DFT (r2SCAN) run on CoSrN (P4₂/mmc) finished: calculated density = 5.26 g/cm^3, E_hull (compound itself excluded from the hull) = 10 meV atom⁻¹, atomisation energy per atom = 4.35 eV/atom, electronic density of states at the Fermi level N(EF) = 0.06 per eV per atom
DFT (r2SCAN) run on Ta₄CN₃ (P6₃/mmc), (10-11) slab finished: surface energy = 2.9 J/m2
DFT (r2SCAN) run on GaNa₃O₃ (C2/m) finished: formation enthalpy = -1.8 eV/atom
r2SCAN+rVV10 run on GaIn₄Te₅ (Cmcm), (0 0 1) slab finished: ionisation energy = 5.3 eV
DFT (r2SCAN) run on TiFeNi4Al2 (P4/mmm), (112) surface (remark: on (112), N next to Ti, H to Ni and Ti) finished: Ea(NH₃* dissociation, r2SCAN) = 0.89 eV, TS energy for NH₃ bond scission calculated with the r2SCAN meta-GGA = -0.49 eV
DFT (r2SCAN) run on Ti4GeN3 (R-3m) finished: calculated density = 5.68 g/cm^3, atomisation energy per atom = 6.20 eV/atom, electronic density of states at the Fermi level N(EF) = 0.558 per eV per atom
DFT (r2SCAN) run on Bi₂Ti₅Hf (P4/mmm) finished: volume = 20 Å^3/atom
r2SCAN+rVV10 run on MgAc₂SiN₄ (I-4) finished: magnetic moment per atom = 0.0 μB per atom